{"formula": "ScCrO2Br2", "sg": "Pmm2", "xc": "r2SCAN+U+rVV10", "E_VBM − E_VBM(opposite spin) [eV]": 0.49, "energy of the other spin channel's band edge above the conduction band minimum [eV]": 1.25}
{"formula": "Ca3YMn3O3(BO3)4", "sg": "Pm", "xc": "r2SCAN+U", "E_VBM − E_VBM(opposite spin) [eV]": 1.45, "energy of the other spin channel's band edge above the conduction band minimum [eV]": 1.33}
{"formula": "CeLa2Na3S6", "sg": "No. 12", "xc": "r2SCAN+rVV10", "E_VBM − E_VBM(opposite spin) [eV]": 2.01, "energy of the other spin channel's band edge above the conduction band minimum [eV]": 0.06}
{"formula": "RaVF6", "sg": "C2/m", "xc": "r2SCAN+U", "E_VBM − E_VBM(opposite spin) [eV]": 2.46, "energy of the other spin channel's band edge above the conduction band minimum [eV]": 0.72}
{"formula": "Cl10Cs3Nb2O", "sg": "No. 139", "xc": "r2SCAN+rVV10", "E_VBM − E_VBM(opposite spin) [eV]": 2.45, "energy of the other spin channel's band edge above the conduction band minimum [eV]": 0.24}
{"formula": "FrNp2O6", "sg": "No. 2", "xc": "r2SCAN+U", "E_VBM − E_VBM(opposite spin) [eV]": 0.90, "energy of the other spin channel's band edge above the conduction band minimum [eV]": 0.11}
{"formula": "C12H18Fe3N4O18", "sg": "P-1", "xc": "r2SCAN+U+rVV10", "E_VBM − E_VBM(opposite spin) [eV]": 0.27, "energy of the other spin channel's band edge above the conduction band minimum [eV]": 0.01}
{"formula": "F7IrYb", "sg": "No. 4", "xc": "r²SCAN", "E_VBM − E_VBM(opposite spin) [eV]": 0.35, "energy of the other spin channel's band edge above the conduction band minimum [eV]": 2.76}
{"formula": "F6HfMn", "sg": "No. 12", "xc": "r2SCAN+U+rVV10", "E_VBM − E_VBM(opposite spin) [eV]": 2.78, "energy of the other spin channel's band edge above the conduction band minimum [eV]": 0.30}
{"formula": "BaCCuF2O3", "sg": "No. 57", "xc": "r²SCAN", "E_VBM − E_VBM(opposite spin) [eV]": 0.32, "energy of the other spin channel's band edge above the conduction band minimum [eV]": 3.63}
{"formula": "Cr2F12Zn", "sg": "No. 2", "xc": "r2SCAN+U+rVV10", "E_VBM − E_VBM(opposite spin) [eV]": 0.82, "energy of the other spin channel's band edge above the conduction band minimum [eV]": 0.89}
{"formula": "CNa3NiO7Si", "sg": "No. 11", "xc": "r2SCAN+U", "E_VBM − E_VBM(opposite spin) [eV]": 0.03, "energy of the other spin channel's band edge above the conduction band minimum [eV]": 2.03}